BaAu2SiSe4 in I222 by r2SCAN → conduction-band effective mass 0.28 m0
Zr3Pd4Bi4 in I-42m by LDA (remark: doubtful: the gap is so narrow that the bands may be inverted) → conduction-band effective mass 0.25 m0
Rb2YSbTe4 in P2/m by r2SCAN (remark: doubtful) → conduction-band effective mass 0.23 m0
NaGeP in P3m1 by r2SCAN → conduction-band effective mass 0.27 m0
MgAl2Se4 (magnesium aluminum selenide) in P-42m by r2SCAN → conduction-band effective mass 0.23 m0
AgAlSeTe in I212121 by SOGGA → conduction-band effective mass 0.12 m0
Rb2CdF4 (rubidium cadmium fluoride) in I4/mmm by r²SCAN+D3(BJ)-ATM → conduction-band effective mass 0.51 m0
AgAlSiO4 in I-4 by LDA → conduction-band effective mass 0.43 m0
Sn2Bi2Te5 (tin bismuth telluride) in P-3m1 by r²SCAN+rVV10 → conduction-band effective mass 0.16 m0
InAl4Sb5 (indium aluminum antimonide) in I-4 by r2SCAN (remark: doubtful) → conduction-band effective mass 0.18 m0
Mg2HgZn3Te6 (magnesium mercury zinc telluride) in P3m1 by r2SCAN → conduction-band effective mass 0.11 m0
SrZnO2 in P3121 by HISS → conduction-band effective mass 0.40 m0
NaBiS2 (sodium bismuth sulfide) in Pm by AK13 (remark: doubtful) → conduction-band effective mass 0.19 m0
AgBiSBr2 in Cmcm by TM → conduction-band effective mass 0.33 m0
Li2CuGaF6 (lithium copper gallium fluoride) in C2/m by r2SCAN → conduction-band effective mass 0.83 m0
CuIn5S4Se4 in P-42m by r2SCAN → conduction-band effective mass 0.15 m0